DFT results

K3SrF5 [P21/m]; r2SCAN; density 3.06 g/cm3; cohesive energy per atom 4.29 eV per atom
Ag$_2$ZnO$_4$ [Fd$\bar{3}$m]; r2SCAN; total magnetic moment per atom 0.56 μB/atom
Y$_3$MgSn$_2$ [Pmn2$_1$]; r2SCAN; maximum local moment m$_{max}$ 0.29 μB; spontaneous magnetization 0.15 T; Fermi-level spin polarization magnitude 0.00 %; energy by which FM order is favored over the best competing order 12 meV per magnetic atom
Mn$_7$Ge [Imm2]; r2SCAN; formation enthalpy -0.02 eV per atom
arsenolite (As$_4$O$_6$); HSE06+D3; total magnetic moment per atom 0.00 μB/atom
Mg$_2$RhH$_5$ [P4/nmm]; r2SCAN; formation enthalpy -0.38 eV per atom
Sc$_7$N [R$\bar{3}$m]; r2SCAN (remark: the magnetic order is undecided); maximum local moment m$_{max}$ 0.47 μB; spontaneous magnetization 0.00 T; Fermi-level spin polarization magnitude 0.00 %; energy by which FM order is favored over the best competing order -1 meV per magnetic atom
Fe$_2$Ru$_3$Al [P4/mmm]; r2SCAN; calculated bandgap energy 0.00 eV
Zn2MnWS6 [P-3]; r²SCAN+rVV10; formation enthalpy -0.82 eV per atom
Fe$_6$ZnAlC$_2$ [R$\bar{3}$m], double counting: fixed, bands: r2scan, kelvin: 600; r²SCAN+DMFT at 600 K with a fixed double counting, paramagnetic; DMFT spectral gap in the paramagnetic state 0.0 eV; largest PM-state long-lived site magnetic moment along one axis calculated with DMFT 0.90 μB; max. local √⟨m_z²⟩ (DMFT) 1.92 μB
CoSiTe$_4$ [P$\bar{3}$m1]; r²SCAN+rVV10; volume 24.9 Å³/atom
L21 ScCo$_2$Sn, u: 6.9, double counting: fixed, bands: pbesol, kelvin: 600; PBEsol+DMFT at 600 K with U = 6.9 eV and a fixed double counting; magnetic-ion contribution to the states at the poorer edge of the DMFT gap (0 if there is no gap or a wide band sets it) 0.00 %
TiCrIr2 [I4/mmm, tetragonal], double counting: fixed, bands: r2scan, kelvin: 600; r²SCAN+DMFT at 600 K with a fixed double counting, paramagnetic; DMFT spectral gap in the paramagnetic state 0.0 eV
Mn6UO12 [P-1]; r2SCAN; shear modulus of elasticity 58 GPa; E 149 GPa
Be$_4$SnS$_4$ [Cm]; r²SCAN+rVV10; density 3.30 g/cm3; E$_{hull}$ (compound itself excluded from the hull) 34 meV atom⁻¹; cohesive energy per atom 4.55 eV per atom; N(E$_F$) 0.05 per eV per atom
BaSrZrO$_4$ [Pmmn]; r2SCAN; formation enthalpy -3.38 eV per atom
Ba3RuP3 [P-1]; r2SCAN; density 4.75 g/cm3; E$_{hull}$ (compound itself excluded from the hull) 80 meV atom⁻¹; cohesive energy per atom 4.35 eV per atom; N(E$_F$) 0.12 per eV per atom
GeSe3 [P43]; r2SCAN; total magnetic moment per atom 0.00 μB/atom
Zr4PtSi4 [C2/m]; r2SCAN; r2SCAN square-wire resistivity ρ (w = 8 nm, T = 300 K) 45.9 μΩ·cm
Sc$_2$Te$_3$ [R$\bar{3}$c], (0001) surface; r²SCAN+rVV10; E$_{surf}$ 0.16 J/m^2
WFe$_6$Si [P4/mmm]; r2SCAN; incompressibility 180 GPa
FeWO$_3$F$_3$ [R3]; r²SCAN+U+rVV10; volume 12.7 Å³/atom
AuScHfO5 [P1]; r2SCAN; volume 13.2 Å³/atom
Mg3NbO5 [P-1]; r2SCAN; total magnetic moment per atom 0.00 μB/atom
AuAlWO6 [P21/m], no spin; r2SCAN; density 7.70 g/cm3; cohesive energy per atom 5.46 eV per atom
CoRh$_3$O$_6$ [Pnma]; r²SCAN+U; formation enthalpy -1.00 eV per atom
Zn3Sb2As4 [C2/c]; r²SCAN+rVV10; volume 25.7 Å³/atom
FePtSi2 [P21/m], j: 0.4, double counting: fixed, bands: pbesol, kelvin: 600; PBEsol+DMFT at 600 K with J = 0.4 eV and a fixed double counting; magnetic-ion contribution to the states at the poorer edge of the DMFT gap (0 if there is no gap or a wide band sets it) 0.00 %
ReFeNi$_2$ [P4/mmm]; r2SCAN; formation enthalpy 0.16 eV per atom
Zn$_2$MnVN$_4$ [I$\bar{4}$2m]; r2SCAN; formation enthalpy -0.53 eV per atom
NaSbF6 [R-3]; r2SCAN; incompressibility 9 GPa
Ni2MoO5 [P-1]; r²SCAN+U; volume 11.7 Å³/atom